First-principles data

tetragonal Sc$_2$RuRh (P4/mmm) by DFT (r2SCAN) → states at the Fermi level per eV per atom of its element (Sc 3d) 0.41, states at the Fermi level per eV per atom of its element (Ru 4d) 0.29, states at the Fermi level per eV per atom of its element (Rh 4d) 0.29
rhombohedral PdTe (palladium monotelluride) (R3m) by DFT (r2SCAN) → states at the Fermi level per eV per atom of its element (Pd 4d) 0.29, states at the Fermi level per eV per atom of its element (Te 5s) 0.035, states at the Fermi level per eV per atom of its element (Te 5p) 0.48
tetragonal HfZrSb (I4/mmm) by DFT (r2SCAN) → states at the Fermi level per eV per atom of its element (Hf 5d) 0.70, states at the Fermi level per eV per atom of its element (Zr 4d) 0.82, states at the Fermi level per eV per atom of its element (Sb 5s) 0.008, states at the Fermi level per eV per atom of its element (Sb 5p) 0.087
CeEuV2O8 (I-4m2) by DFT (r2SCAN) → states at the Fermi level per eV per atom of its element (Ce 5d) 0.026, states at the Fermi level per eV per atom of its element (Ce 4f) 4.63, states at the Fermi level per eV per atom of its element (Eu 5d) 0.020, states at the Fermi level per eV per atom of its element (Eu 4f) 5.42, states at the Fermi level per eV per atom of its element (V 3d) 0.098, states at the Fermi level per eV per atom of its element (O 2p) 0.035